Calculated properties

GGA-PBEsol run on TiV7 (R-3m, #166) finished: D(E) averaged from about 0.4 eV below to about 0.4 eV above E_F = 1.667 states/eV per atom
r²SCAN run on Ca3Hf2TaN6 (C2/m), (100) surface, 6.9 Å film finished: average distance from each atom to its closest neighbor = 2.193 Å, film thickness (nucleus to nucleus) = 4.822 Å, minimum nearest-neighbour distance = 2.095 Å
r²SCAN run on Y3GeTe2 (P-3m1, #164), Te_{Ge}⁰, 24-atom simulation cell finished: average outward displacement of the defect's nearest neighbors = 0.170 Å, maximum host-atom displacement = 0.172 Å
MACE-MPA-0 (machine-learned potential) run on ordered K0.4Li0.6Br (C2/m, #12), (010) slab, 6.3-Å-thick slab finished: γ_surf = 0.2 J/m^2
BLYP run on LaCu2O4 (I41/a, #88) (remark: doubtful: it includes the strain energy of another functional's geometry) finished: formation energy from the elements = -1.7 eV per atom
GGA-PBEsol run on Cu3Au-type PtCu3, Mn_{Pt}, 1 of 8 replaced finished: D(E) averaged from about 0.4 eV below to about 0.4 eV above E_F = 0.418 states/eV per atom, spin polarisation in the vicinity of the Fermi level = -11.28 %, total spin moment per cell = 4.522 Bohr magnetons, highest spin magnetic moment among all atomic sites = 3.760 Bohr magnetons
HSE12s run on ordered PtSe1.8Te0.2 (P3m1, #156) finished: D(E) averaged from about 0.4 eV below to about 0.4 eV above E_F = 0.184 states/eV per atom
GGA-PBEsol run on BaAu2GaGe (P4/nmm) (remark: without LO-TO splitting) finished: top zone-centre optical mode = 174 cm^-1